Q: What does r2SCAN+rVV10//rev-vdW-DF2 give for hydrogen transfer from adsorbed Ta(CH3)2(NH2)Cl2 to the N-terminated ε-TaN(10-11) surface to form adsorbed Ta(CH3)2(NH)Cl2 (remark: the same calculation in rev-vdW-DF2 missed its lab check; a bond is so stretched that an adsorbate may be little more than its pieces; the barrier may be far too high, as the path may not begin at the reactant's lowest pose)?
A: The reaction barrier measured from the adsorbed reactant is 1.50 eV.